First-principles data

When Ge2SiO6 (P4_2/mnm) is calculated with HSEsol, the mean atomic volume is 8.6 A^3/atom. We ran r2SCAN on SrPbAl4O2(BO3)4 (P-1) and found that its G-modulus is 32 GPa and its elastic modulus (E) is 81 GPa. When Gd3Si2O6Cl5 (C2/m) is calculated with HSE06, the computed band gap Eg is 6.19 eV. When Ba6Sr4Ac2Cu3O6N6 (Immm) is calculated with r2SCAN, the bulk elastic modulus is 75 GPa. We ran r2SCAN on TaPd12Al3 (P4/mmm) and found that its total magnetic moment per atom is 0.00 Bohr magnetons per atom. We ran HSE06 on NaY2OF5 (I-4m2) and found that its computed smallest direct gap is 7.72 eV. We ran r2SCAN on Ca2ZnN2 (I4/mmm) and found that its bulk elastic modulus is 89 GPa. When La5Mo2O12 (C2) is calculated with r2SCAN+U, the largest local moment is 1.04 μB and the μ_0M_s is 0.00 T.